DFT results

initially clean asymmetric-dimer Ge(100)-p(2×2) with O added to a coverage of 18.8 × 10¹⁴ atoms/cm², recoil ejection of GeO from the surface, kick along the outward normal to the group GeO as a whole with ligands that it shared with its neighbours, which has 3 Ge-O and 1 O-Ge bonds to the surface and whose Ge lies 1.11 Å below the highest atom, 1.28 nm² cell at 0 K, one trajectory after a recoil of 18.21 eV, the departing fragment being the kicked atoms with any ligands that hung on them, less any that have broken away
functional: r2SCAN molecular dynamics
M<sub>frag</sub> (atomic spheres) at 8.5 fs: 0.00 Bohr magnetons
M<sub>frag</sub> (atomic spheres) at 17.42 fs: 0.00 Bohr magnetons
M<sub>frag</sub> (atomic spheres) at 27.17 fs: 0.00 Bohr magnetons
M<sub>frag</sub> (atomic spheres) at 38.78 fs: 0.00 Bohr magnetons
M<sub>frag</sub> (atomic spheres) at 52.98 fs: 0.00 Bohr magnetons
M<sub>frag</sub> (atomic spheres) at 73.33 fs: 0.14 Bohr magnetons

AlN(0001), with NH2 on three in four of the top Al atoms and NH3 on the rest, then modified (NH2 replaced by F: 1.0 per nm²), recoil ejection of AlF from the surface, kick along the outward normal to the group AlF as a whole, which has 3 Al-N bonds to the surface and whose Al lies 2.52 Å below the highest atom, 1.00 nm² cell at 0 K, one trajectory after a recoil of 15.69 eV, the departing fragment being the kicked atoms with any ligands that hung on them, less any that have broken away
functional: r2SCAN molecular dynamics
remark: may be off, as the trajectory didn't conserve energy well
M<sub>frag</sub> (atomic spheres) at 90.61 fs: 0.25 Bohr magnetons
M<sub>frag</sub> (atomic spheres) at 175.72 fs: 0.00 Bohr magnetons
M<sub>frag</sub> (atomic spheres) at 211.72 fs: 0.00 Bohr magnetons
M<sub>frag</sub> (atomic spheres) at 236.56 fs: 0.00 Bohr magnetons
M<sub>frag</sub> (atomic spheres) at 265.68 fs: 0.00 Bohr magnetons

monoclinic HfO<sub>2</sub>(-111), starting from the bare surface, with 2 F put in place of O at 10.7 per nm², recoil ejection of HfF2 from the surface, kick along the outward normal to the group HfF2 as a whole, which has 4 Hf-F bonds to the surface and whose Hf lies 1.63 Å below the highest atom, 1.31 nm² cell at 0 K, one trajectory after a recoil of 10.88 eV, the departing fragment being the kicked atoms with any ligands that hung on them, less any that have broken away
functional: r2SCAN molecular dynamics
remark: may be off, as the trajectory didn't conserve energy well
M<sub>frag</sub> (atomic spheres) at 16.85 fs: 0.00 Bohr magnetons
M<sub>frag</sub> (atomic spheres) at 34.72 fs: 0.00 Bohr magnetons
M<sub>frag</sub> (atomic spheres) at 55.72 fs: 0.00 Bohr magnetons
M<sub>frag</sub> (atomic spheres) at 82.72 fs: 0.00 Bohr magnetons
M<sub>frag</sub> (atomic spheres) at 109.72 fs: 0.00 Bohr magnetons
M<sub>frag</sub> (atomic spheres) at 147.46 fs: 0.00 Bohr magnetons

a-InGaZnO<sub>4</sub>, initially bare, with O swapped for 2 F at 7.7 nm⁻², recoil ejection of InF from the surface, kick along the outward normal to the group InF as a whole with ligands that it shared with its neighbours, which has 2 In-O, 3 In-F and 1 F-Zn bonds to the surface and whose In lies 1.78 Å below the highest atom, 1.16 nm² cell at 0 K, one trajectory after a recoil of 9.486 eV, the departing fragment being the kicked atoms with any ligands that hung on them, less any that have broken away
functional: r2SCAN molecular dynamics
remark: may be off, as the trajectory didn't conserve energy well; a learned potential made the glass
M<sub>frag</sub> (atomic spheres) at 15.22 fs: 0.00 Bohr magnetons
M<sub>frag</sub> (atomic spheres) at 31.8 fs: 0.00 Bohr magnetons
M<sub>frag</sub> (atomic spheres) at 48.55 fs: 0.00 Bohr magnetons
M<sub>frag</sub> (atomic spheres) at 66.69 fs: 0.00 Bohr magnetons
M<sub>frag</sub> (atomic spheres) at 90.94 fs: 0.00 Bohr magnetons
M<sub>frag</sub> (atomic spheres) at 121.6 fs: 0.00 Bohr magnetons